With transition-state theory on r²SCAN+rVV10, we obtain for the reaction OH* + PhCOOH → C7H5O2* + H2O (PhCOOH = benzoic acid) on methyl-terminated amorphous SiO2 with residual OH (2.8 Si-CH3 and 1.4 OH per nm²), a model of SiOCH (at a gas pressure of 10 Pa, in a 1.45 nm² simulation cell) (remark: not checked against measurements; one patch of a glass that a learned potential made; the slab may have a lower form) an Arrhenius activation energy of the gaseous product's desorption step, 250 °C of 0.37 eV, a log10 of the pre-exponential factor for product desorption in s⁻¹ at 250 °C of 14.5 and a log10 of the desorption rate constant of the gaseous product in s⁻¹ at 250 °C of 11.0.

With transition-state theory on HSE06-D3(BJ)//r²SCAN+rVV10, we obtain for the reaction N-H* + RuCpEt(CO)2 → N-RuEt(CO)2* + CpH (RuCpEt(CO)2 = dicarbonyl(cyclopentadienyl)(ethyl)ruthenium) on a-Si3N4 with 4.3 NH2/nm² and 4.3 NH/nm² (at a gas pressure of 10 Pa, in a 1.16 nm² simulation cell) (remark: not checked against measurements; its edge-sharing tetrahedra may be unusually reactive; one patch of a glass that a learned potential made; the slab has a lower form) an Arrhenius activation energy of the gaseous product's desorption step, 250 °C of 0.58 eV and a log10 of the desorption rate constant of the gaseous product in s⁻¹ at 250 °C of 11.4.

Calculations on the reaction Ru(EtCp)2 → C14H17Ru* + H* (by C-H scission, and then H2O leaves to the gas; Ru(EtCp)2 = bis(ethylcyclopentadienyl)ruthenium) at a full inhibitor layer of aniline (bound by aniline + OH* → C6H6N* + H2O; 4.2 per nm²), less one molecule per cell, on Cu2O(100) with a bridging OH density of 5.6 nm⁻², as a model of the native oxide on Cu (at a gas pressure of 10 Pa, in a 1.43 nm² simulation cell) with transition-state theory on r²SCAN+rVV10 (remark: not checked against measurements; with estimated vibrations) yield an Arrhenius activation energy of the gaseous product's desorption step, 250 °C of 0.93 eV, a log10 of the pre-exponential factor for product desorption in s⁻¹ at 250 °C of 16.5 and a log10 of the desorption rate constant of the gaseous product in s⁻¹ at 250 °C of 7.5.

With transition-state theory on rev-vdW-DF2//r²SCAN+rVV10, we obtain for the reaction O-H* + PCl3 → O-PCl2* + HCl on amorphous Al2O3 with 7.2 OH per nm² (1.11 nm² cell, gas at 10 Pa) (remark: not checked against measurements; one patch of a glass that a learned potential made; other bonds change too; the slab has a lower form) an Arrhenius activation energy of the gaseous product's desorption step, 250 °C of 0.38 eV and a log10 of the desorption rate constant of the gaseous product in s⁻¹ at 250 °C of 11.3.

With transition-state theory on rev-vdW-DF2//r²SCAN+rVV10, we obtain for the reaction [C4H7O]* + Ru(tmm)(CO)3 → [C4H7O]Ru(tmm)(CO)2* + CO (Ru(tmm)(CO)3 = tricarbonyl(trimethylenemethane)ruthenium) at a full inhibitor layer of butanal (bound by butanal → C4H7O* + H*; 3.8 per nm²) on clean (001) surface of C54-TiSi2 (at a gas pressure of 10 Pa, in a 1.57 nm² simulation cell) (remark: not checked against measurements; the slab has a lower form; with estimated vibrations) an Arrhenius activation energy of the gaseous product's desorption step, 250 °C of 0.88 eV and a log10 of the desorption rate constant of the gaseous product in s⁻¹ at 250 °C of 7.2.

Calculations on the reaction O-H* + AlMe3 → O-AlMe2* + CH4 (AlMe3 = trimethylaluminium) on amorphous HfO2 surface bearing 6.7 OH groups per nm² (at a gas pressure of 10 Pa, in a 1.19 nm² simulation cell) with transition-state theory on ωB97M-V//r²SCAN+rVV10 (remark: not checked against measurements; one patch of a glass that a learned potential made) yield an Arrhenius activation energy of the gaseous product's desorption step, 250 °C of 0.12 eV and a log10 of the desorption rate constant of the gaseous product in s⁻¹ at 250 °C of 11.6.

Calculations on the reaction [C2H5O]* + MoO2Cl2 → Cl* + [C2H5O]MoO2Cl at a full inhibitor layer of ethanol (bound by EtOH + OH* → C2H5O* + H2O; 4.1 per nm²) on amorphous TiO2 surface bearing 4.1 OH groups per nm² (at a gas pressure of 10 Pa, in a 1.46 nm² simulation cell) with transition-state theory on HSE06-D3(BJ)//r²SCAN+rVV10 (remark: not checked against measurements; in the adsorbed product the ligand only bridges to the surface; one patch of a glass that a learned potential made; with estimated vibrations) yield an Arrhenius activation energy of the gaseous product's desorption step, 400 °C of 0.90 eV and a log10 of the desorption rate constant of the gaseous product in s⁻¹ at 400 °C of 12.3.

With transition-state theory on optB88-vdW//r²SCAN+rVV10, we obtain for the reaction O-H* + MoO2Cl2 → O-MoO2Cl* + HCl at a full inhibitor layer of trimethoxy(propyl)silane (bound by Si(nPr)(OMe)3 + H* → SiC5H13O2* + CH4O; 2.3 per nm²), less one molecule per cell, on hydroxylated monoclinic ZrO2(-111), with 4.5 bridging OH per nm² (1.33 nm² cell, gas at 10 Pa) (remark: not checked against measurements; with estimated vibrations) an Arrhenius activation energy of the gaseous product's desorption step, 400 °C of 0.45 eV and a log10 of the desorption rate constant of the gaseous product in s⁻¹ at 400 °C of 11.9.